Compound; Space group; Theory; Result
monoclinic RbFr₅H₆; C2/m; HSE06; computed band gap 2.9 eV
rhombohedral AuNbTaC; R3m; r2SCAN; "tantalum 5d occupation number per atom 3.8; occupied Ta 5d band center relative to the Fermi level -3.64 eV; niobium 4d occupation number per atom 4.1; occupied Nb 4d band center relative to the Fermi level -3.12 eV; gold 5d occupation number per atom 9.5; occupied Au 5d band center relative to the Fermi level -4.89 eV"